Calculated properties

Q: What does rev-vdW-DF2 give for HfNI adsorbed on the Hf/N-terminated HfN(100) surface (remark: the program warned about an electronic state)?
A: The net Bader charge on the adsorbate is -0.84 e, the work function change on adsorption (one adsorbate per 1.03 nm²) is 1.08 eV and the highest harmonic wavenumber of the adsorbate is 726 cm-1.